a Ge dangling bond (backed by three Ge) with added NH2 near the interface of Al2O3 on Ge(001), 0.5 Å into the Ge from interface 2, the lower (001) face of Ge against Al2O3 by r²SCAN (remark: one site in one model; shallow levels aren't counted; a lower structure may be missing; its depth differs with its charge) => charge state of lowest formation energy over the whole Ge band gap 0.00 e